First-principles data

Q: What does HSE06 give for a GaNi2Y2(010) slab (#71) (7.9 Å thick layer) (remark: doubtful: the k-mesh, or the interpolation on it, may be too coarse)?
A: The work function Φ is 3.46 eV.

Q: What does HSE06 give for a (0001) thin film of Y3Ca (thickness ≈ 11 Å, indexed as {0001} in the underlying hexagonal cell, Sr substituted for the outermost Ca)?
A: The work function Φ is 3.14 eV.

Task: estimate the r2SCAN result for a tetragonal CrB(100) slab (#141) (5.8 Å thick layer) (remark: doubtful).
Answer: work function Φ 4.66 eV
Experimentally, CrB (Cmcm) has a work function of 3.02 eV (extrapolated to 0 K from linear high-temperature dependence).

Q: What does r2SCAN give for a NiRu2Y3(101) slab (#123) (9.6 Å thick layer)?
A: The work function Φ is 3.15 eV.

Q: What does BEEF-vdW give for the (10-10) surface of TiNiSi (P-62m) (5.2 Å film)?
A: The work function Φ is 3.80 eV.

Q: What does HISS+SOC give for the (110) surface of TaW2Mo (F-43m) (4.5 Å film)?
A: The work function Φ is 4.67 eV.

Task: estimate the r2SCAN+SOC result for an orthorhombic Cu3Ge(001) slab (9.0 Å thick layer).
Answer: work function Φ 4.62 eV
Experimentally, Cu3Ge (ε1 (orthorhombic), Pmmn) has a work function of 4.47 eV (film, epitaxial on c-plane sapphire, twinned, average over surface, KPFM).

Task: estimate the PBEsol result for the (100) surface of AgGa2AsSe2 (I-4m2) (10.0 Å film).
Answer: work function Φ 4.48 eV

Q: What does AM05 give for the (101) surface of V4MoPt5 (P4/mmm) (10.6 Å film)?
A: The work function Φ is 4.25 eV.

Q: What does PBEsol give for the (110) surface of Hf5Ru4Ni (P4/mmm) (9.0 Å film)?
A: The work function Φ is 4.36 eV.

Task: estimate the HISS result for a Rh2IrTa3(101) slab (#123) (11.0 Å thick layer).
Answer: work function Φ 4.27 eV

Task: estimate the HSE03 result for the (100) surface of PtAgCu2 (I4/mmm) (4.0 Å film).
Answer: work function Φ 4.55 eV